Within rev-vdW-DF2//r2SCAN+rVV10, atomic H adsorbed on GaN(0001), with H on three in four of the top Ga atoms (coverage 0.95 per nm², reacted: H2 (with H from the surface, unbound)) (remark: not checked against measurements; the slab has an unscreened polarization field; other products may be lower) is found to have a reactive adsorption energy from the gas (negative if exothermic) of -1.43 eV. Within rev-vdW-DF2, the Langmuir–Hinshelwood reaction AlCl₃* + Ti(N(CH₃)₂)2Cl₂* → AlCl₄* + Ti(N(CH₃)₂)2Cl* on the Al-terminated (110) facet of γ-phase TiAl (remark: this method missed its lab check; further bonds break past the saddle) is found to have an activation barrier from the separately adsorbed reactants of 0.96 eV. an isolated pair of neutral As and Lu atoms (lowest electronic state found, classical scattering by the repulsive part of the potential, by centre-of-mass energy) was studied in scalar-relativistic MP2 (remark: not checked against measurements), where its momentum-transfer cross section (at 100 eV) equals 4.60 Å², its momentum-transfer cross section (at 300 eV) equals 2.95 Å² and its momentum-transfer cross section (at 1000 eV) equals 1.67 Å². SiMe3Cl adsorbed on bare RuAl(110) (coverage 1.00 per nm², intact) was studied in rev-vdW-DF2 (remark: at best metastable, as a reacted form is lower in r2SCAN+rVV10), where its shortest bond from adsorbate Cl to surface Ru equals 2.58 Å. Within CCSD(T)//ωB97X-D3(BJ), the reaction LaBr₂(NH₂)(g) → LaBr₂(g) + NH₂(g) (remark: not checked against measurements) is found to have a bond dissociation energy at 0 K of 4.27 eV. an isolated pair of neutral V and Bi atoms (lowest electronic state found, head-on collision, by centre-of-mass energy) was studied in scalar-relativistic PBE0 (remark: not checked against measurements), where its distance of closest approach (at 1000 eV) equals 0.657 Å and its distance of closest approach (at 3000 eV) equals 0.4706 Å. HF-adsorbed β-Si₃N₄(101̄0) (2.3 molecules/nm², initially bare) (1.32 nm² supercell) was studied in r2SCAN+rVV10 (remark: a rebuilt layer, which a real surface needn't reach), where its mean Bader charge (added H bonded to 1 N) equals 0.44 e and its mean H-N bond length (added H bonded to 1 N) equals 1.015 Å. Within rev-vdW-DF2//r2SCAN+rVV10, the reaction Si-H* + HfCp(OMe)3 → Si-OMe* + HfH(C5H5)(OMe)2 (HfCp(OMe)3 = (cyclopentadienyl)trimethoxohafnium) on dimerized Si(100)-(2×1) surface saturated with one H atom per dimer atom (surface cell area 1.18 nm²) (remark: not checked against measurements) is found to have a reaction energy (from the separated reactants to the adsorbed products) of -0.02 eV, a reaction energy (from the separated reactants to the separated products) of 0.65 eV and a desorption energy of the gaseous product of 0.67 eV. A Ga atom (with a share of the trapped electrons; neighbours O at 1.88, 1.96 and 2.02 Å; nearest metal Ga at 2.51 Å; 1.89 Å from the defect) at an O vacancy (charge 0; the missing O was bonded to 3 Ga; nearest metals Ga at 1.2 Å, Ga at 1.9 Å, Ga at 2.5 Å, Ga at 3.3 Å and Ga at 3.4 Å) in am-Ga₂O₃ was studied in HSE06 on r2SCAN geometries (remark: such values missed their lab check; a learned potential made the glass; includes a lasting rearrangement of the glass; the sign means little, as η is near 1), where its quadrupole coupling C_Q of ⁷¹Ga equals 30.9 MHz and its field-gradient asymmetry η equals 0.98. Within DFT-r2SCAN, wz-GaN:Sr,Ge with 12.5% Sr and 12.5% Ge as percentages of all cation sites (stress-free, Ga₃₆Sr₆Ge₆N₄₈ SQS supercell, one configuration) (remark: not checked against measurements) is found to have a lattice constant a of 3.279 Å and a lattice constant c of 5.305 Å. The Au impurity on the (111) surface of Ni in Fm3̄m, no. 225 (substitutional Au in the Ni edge row of a close-packed step (type B, triangular microfacet), Au–Au spacing 7.3 Å along the step, unreconstructed vicinal (332) with 11.3 Å terraces) was studied in DFT-PBEsol, where its height above the unrelaxed step edge equals 0.17 Å, its offset from the unrelaxed step edge towards the lower terrace equals 0.09 Å and its shortest Au-Ni distance equals 2.52 Å. Within DFT-r2SCAN, an In atom (bonded to 5 O; 3.41 Å from the defect) at interstitial H (charge -1; as a hydroxyl; nearest metals Ga at 2.4 Å, Ga at 2.4 Å, In at 2.6 Å, In at 2.7 Å and In at 2.9 Å) in InGaZnO₄ (amorphous, quench rate = 3 K/ps) (remark: such values missed their lab check, which had only other elements; a learned potential made the glass; metals trap two of the electrons, and in HSE06 such forms are almost never as stable as charge +1) is found to have a quadrupole coupling C_Q of ¹¹⁵In of 288 MHz and a field-gradient asymmetry η of 0.20. the P21/c monoclinic phase of ZrO₂ with Ge dopants occupying 6.25% of cation sites (stress-free, Zr₃₀Ge₂O₆₄ SQS supercell, one configuration) was studied in DFT-r2SCAN (remark: not checked against measurements), where its mean optical permittivity equals 4.81. the Ge(SiH₃)₂(OH)-H + HO₂⁻ reaction (Ge-H oxidation in water, cluster model of SiGe) (stepwise oxidation mechanism, 3 additional explicit waters, etchant concentration 1 mol/L) was studied in ωB97M-V/C-PCM//B3LYP-D4 (remark: this method missed its lab check; probably too high, as this functional overestimates saddles with a long O-O bond; ωB97M-V's barriers for Ge and SiGe are far above those from measured etch rates), where its Gibbs energy barrier at 25 °C (largest rise from the reactants or any minimum reached first) equals 113.8 kJ/mol and its log10 of the Eyring rate per bond in s⁻¹ (25 °C, 1 mol/L of etchant) equals -7.1. the I⁻ + CI₂⁺ ion-pair channel of gas-phase CI₃ under electron impact was studied in PBE0-D3(BJ)//ωB97X-D3(BJ) (remark: not checked against measurements), where its thermochemical threshold energy at 0 K equals 7.13 eV. gaseous GaHMe2 (name: hydridodimethylgallium) was studied in CCSD(T)//ωB97X-D3(BJ), where its vertical ionization energy equals 9.96 eV.